DFT results

| Compound | Case | Method | Remark | Initial-state contribution to the Se 3d core-level shift relative to the perfect crystal [eV] |
|---|---|---|---|---|
| ZnSe (zinc(II) selenide) | defect pair of Li substituting for Zn and Li substituting for Zn (Li_Zn–Li_Zn), charge 0, atom: Se with 1 Se at 2.45 Å, 1 Li at 2.52 Å and 2 Zn at 2.52 Å, 2.5 Å from the defect | r²SCAN ΔSCF | such values missed their lab check, which had only other elements | 0.92 |